{"formula": "excess Ni atom in non-crystalline ZrO₂", "case": "charge state 0, averaged over cells", "xc": "HSE06 on r²SCAN geometries", "remark": "not checked against measurements; a learned potential made the glass", "migration barrier over 10 Å from the lowest-energy site [eV]": 1.93}
{"formula": "gas-phase silylation reaction Co(CH₂CHCH₂)(CO)₃ + Si₂Cl₆ → Co(SiCl₃)(CO)₃ + SiCl₃CH₂CHCH₂", "xc": "r²SCAN-D4//ωB97X-D3(BJ)", "remark": "not checked against measurements; an atom bridges the metal and another atom in the product", "reaction enthalpy ΔHr (298 K) [kJ mol⁻¹]": 7.5}
{"formula": "H/Ge(111) (1 ML, one H on each top Ge)", "case": "Cl atom (in ClMoO2; bonded to Mo) of the adsorbed product of the step Ge-H* + MoO2Cl2 → Ge-MoO2Cl* + HCl, areal coverage of 0.80 per square nanometer", "xc": "PBEsol ΔSCF on r²SCAN+rVV10 geometries", "remark": "its lab check passed, but had no case like this; the product may have lower forms; less sure, as electrons probably drifted into a level that the hole pulls down", "binding energy Eb of the chlorine 2p3/2 level with respect to the vacuum level of the surface without adsorbates (calibrated to one measured line) [eV]": 203.99}
{"formula": "Ga₃AlP₄", "sg": "P4̄3m", "case": "Mgᵢ center, ordered alloy", "xc": "r2SCAN", "dNN(Mg–P) at q = 0 [Å]": 2.37}
{"formula": "Mo", "sg": "Im3̄m", "case": "B-H interstitial pair, 108-site supercell, B–H distance 2.41 Å, 2 shared host neighbors, B coordinated by 6 Mo and H by 4 Mo", "xc": "PBEsol on rescaled r²SCAN geometries", "remark": "not checked against measurements", "binding energy Eb (positive values indicate an attractive interaction) [eV]": 0.066}
{"formula": "H abstraction from adsorbed AlH₃(N(CH₃)₃) to give adsorbed AlH₂(N(CH₃)₃) and adsorbed H on Ir(111) with 6.8 Cl nm⁻² preadsorbed", "case": "supercell area of 1.03 nm²", "xc": "harmonic transition-state theory on optB88-vdW//rev-vdW-DF2", "remark": "the same calculation in rev-vdW-DF2 missed its lab check on clean surfaces' barriers; an adsorbed state may be short-lived; it may split as it lands; the saddle has no imaginary mode on a rigid slab; may be too fast, as any rise to the separated fragments isn't counted", "lg(k_fwd/s⁻¹) at 200 °C": 10.8, "lg(k_fwd/s⁻¹) at 300 °C": 11.1, "lg(k_fwd/s⁻¹) at 400 °C": 11.3}
{"formula": "ZnO", "case": "(N_O–V_Zn) defect complex, overall spin moment 1 μB when the defect charge is 0, 2 μB when it is -1, metastable arrangement when it is 0", "xc": "HSE06", "remark": "one charge is never the lowest (negative U); may be a broken-symmetry spin state", "transition level ε(0/-1) measured from the VBM [eV]": 0.73, "transition level ε(0/-1) measured down from the CBM [eV]": 1.81}
{"formula": "gaseous LaBr3", "case": "name: lanthanum tribromide", "xc": "binary-encounter-Bethe (BEB) theory on G0W0 levels//ωB97X-D3(BJ)", "remark": "not checked against measurements", "electron-impact total ionization cross section (TICS) at 12 eV [Å²]": 1.34, "electron-impact total ionization cross section (TICS) at 15 eV [Å²]": 5.11, "electron-impact total ionization cross section (TICS) at 20 eV [Å²]": 9.82, "electron-impact total ionization cross section (TICS) at 30 eV [Å²]": 15.1, "electron-impact total ionization cross section (TICS) at 50 eV [Å²]": 18.5, "electron-impact total ionization cross section (TICS) at 70 eV [Å²]": 18.5}
{"formula": "uncovered (0001) face of ruthenium", "case": "band of the C-H stretch of CH bonded to two C and O (one mode per cell) at the reacting site after the step AlMe2(OiPr) → AlMe(OiPr)* + Me*, 1.0 nm² surface cell", "xc": "rev-vdW-DF2", "remark": "such values missed their lab check in r2SCAN+rVV10; the product may have lower forms", "vibrational frequency in the harmonic approximation [1/cm]": 2796}
{"formula": "interstitial F at the coincidence interface of B20 CoSi(001) with two sheets of graphene", "case": "one solute atom per 0.77 nm², matched at 4:15 surface cells, rotated by 15°, graphene strained by 0.8% and -3%", "xc": "RPBE+D4", "remark": "the same calculation in r2SCAN missed its lab check; an idealized interface, with no sites tried inside the graphene; the interface was relaxed in a higher electronic state; the host has moments that may be an artifact", "ΔW_sep per solute atom (Rice-Wang), solute on the CoSi fracture surface, negative for embrittlement [eV]": -1.08}
{"formula": "amorphous In-Zn oxide (In:Zn = 1:1)", "case": "Zn atom (bonded to 4 O; 3.62 Å from the defect) at interstitial H (charge -1; as a hydroxyl; nearest metals In at 2.5 Å, In at 2.7 Å, In at 2.8 Å, In at 2.8 Å and In at 3.1 Å)", "xc": "HSE06 on r²SCAN geometries", "remark": "such values missed their lab check; a learned potential made the glass; it may ionize in a larger cell; metals trap two of the electrons, and in HSE06 such forms are almost never as stable as charge +1", "⁶⁷Zn quadrupolar coupling constant C_Q [MHz]": 22.5}
{"formula": "sapphire (Al₂O₃)", "case": "(C_O–Mg_Al) defect complex, lowest-energy structure taken separately for each charge", "xc": "HSE06", "remark": "the supercell may bias an open shell's anisotropy; not checked against measurements", "lowest eigenvalue of the elastic dipole tensor in charge state -1, with the Fermi level at the VBM (positive for lattice expansion) [eV]": 9.5, "intermediate principal double-force moment of the defect (elastic dipole, positive = expansive), charge -1, Fermi level at the top of the valence band [eV]": 15.5, "largest principal value of the elastic dipole tensor in charge state -1 with the Fermi level at the VBM (positive for lattice expansion) [eV]": 24.0}
{"formula": "isolated slab with 6 metal-atom layers built from bulk P21/c ZrO₂ in the (1̄11) orientation", "case": "bare, 1 Ce replacing Zr per 44 Å² cell, dopants in the middle layers of the film", "xc": "r²SCAN+rVV10", "remark": "not checked against measurements", "mean effective coordination number (ECoN) of Ce": 6.7, "mean Ce bond distance [Å]": 2.248, "average Bader charge on the cerium atoms [e]": 2.39, "avg. bond-vector change (far from dopants) [Å]": 0.01}
{"formula": "amorphous oxide with a metal composition of In:Ga:Zn = 2:1:3", "case": "Zn atom (bonded to 4 O; 3.45 Å from the defect) at an O vacancy holding two H (charge +2; as one H on metal and a hydroxyl; the missing O was bonded to 1 Ga and 3 Zn; nearest metals Zn at 1.9 Å, Zn at 2.0 Å, Zn at 2.3 Å, Ga at 3.1 Å and Zn at 3.4 Å)", "xc": "HSE06 on r²SCAN geometries", "remark": "such values missed their lab check; a learned potential made the glass", "⁶⁷Zn quadrupolar coupling constant C_Q [MHz]": 18.7}
{"formula": "ZrN", "sg": "Fm3̄m", "case": "In solute, rich limits from the elemental reference phases or the onset of spontaneous vacancy formation, neglecting secondary compound phases", "xc": "r2SCAN", "remark": "this method missed its lab check", "Zr-rich equilibrium activation enthalpy of diffusion via V_N, with its most stable site as the zero of energy [eV]": 5.26, "equilibrium Ea for N-vacancy-assisted diffusion from the ground-state site, N-rich [eV]": 11.91}
{"formula": "MoSSe (Se-Mo-S upward) sliding atop MoSSe (S-Mo-Se upward) from AbA BcB to AbA CaC stacking", "case": "strain: -2% biaxial, stacking order: bottom → top, anions: uppercase", "xc": "r²SCAN+rVV10", "remark": "not checked against measurements", "sliding energy barrier per unit area [meV/Å²]": 1.375, "interlayer shear strength [MPa]": 378, "2D elastic stiffness constant C11 of the monolayer [N/m]": 152.8, "2D elastic stiffness constant C12 of the monolayer [N/m]": 35.0}